Simulation summary

We ran r2SCAN+U on a neutral Sr vacancy in Sr2Co2O5 (Ima2) (Sr-rich) and found that its ΔEf is 7.6 eV.

We ran r2SCAN+rVV10 on the C10H13O11Pr(100) surface (P-1) (H (out of CH2O2) termination above H (out of 3 H), 2 O, a half-occupied layer of O, 2 H (out of 3 H), H, CHO2 (out of CH2O2) and O, from the bulk band edges) (remark: 4f levels left out) and found that its E_vac − E_CBM is 3.5 eV.